WMoTe<sub>4</sub> (space group #51), 2D sheet, N = 2 layers | vdW-DF2 | E<sub>vac</sub> − E<sub>VBM</sub>: 5.02 eV
MoSSe (space group P-3m1), sheet, 2 layers | PBEsol | E<sub>vac</sub> − E<sub>VBM</sub>: 4.62 eV